Computed values

When the vacancy-hafnium pair (V(O)–Hf(Si)) in low quartz (SiO2) (charge -1, spin 1/2, about C1 symmetry, nucleus: Si with 3 O at 1.68 Å and 1 Hf at 2.62 Å, 2.62 Å from the atom with the most spin) is calculated with HSE06 (remark: a lower, rearranged state exists; the isotropic part lacks core polarization), the isotropic hyperfine constant a(²⁹Si) is 74.8 MHz and the b(²⁹Si) (A∥ = a + 2b) is -9.68 MHz.

We ran PBEsol on HSE06 geometries on the iron-zinc pair (Fe(i)–Zn(Si)) in c-Si (charge 0, spin 2, about Cs symmetry, nucleus: Si with 4 Si at 2.36 to 2.41 Å and 1 Fe at 2.75 Å, 2.75 Å from the atom with the most spin) (remark: the isotropic part lacks core polarization) and found that its isotropic hyperfine constant a(²⁹Si) is -5.02 MHz and its b(²⁹Si) (A∥ = a + 2b) is -1.18 MHz.

When interstitial oxygen in 4H-SiC (P63mc) (4H polytype, charge +1, spin 1/2, about Cs symmetry, nucleus: Si with 4 C at 1.81 to 1.87 Å, 1.81 Å from the atom with the most spin, mean of 2 alike) is calculated with HSE06 (remark: the isotropic part lacks core polarization), the isotropic hyperfine constant a(²⁹Si) is 34.0 MHz and the b(²⁹Si) (A∥ = a + 2b) is 1.30 MHz.

We ran PBEsol on HSE06 geometries on C on N's site next to a vacancy of N in β-Si3N4 (P63/m) (charge +1, spin 1/2, on the N site with 3 Si at a mean 1.74 Å and the N site with 3 Si at a mean 1.74 Å, about C1 symmetry, nucleus: Si with 4 N at 1.72 to 1.75 Å, 4.47 Å from the atom with the most spin) (remark: this charge is never the stable one; the isotropic part lacks core polarization) and found that its isotropic hyperfine constant a(²⁹Si) is -6.61 MHz and its b(²⁹Si) (A∥ = a + 2b) is -0.74 MHz.

We ran HSE06 on a vacancy of Si next to interstitial H in Si2N2O (Cmc21) (charge -2, spin 1/2, about C1 symmetry, nucleus: Si with 3 N at 1.63 to 1.77 Å and 1 O at 1.67 Å, 4.58 Å from the atom with the most spin) (remark: the isotropic part lacks core polarization) and found that its isotropic hyperfine constant a(²⁹Si) is -6.88 MHz and its b(²⁹Si) (A∥ = a + 2b) is -0.85 MHz.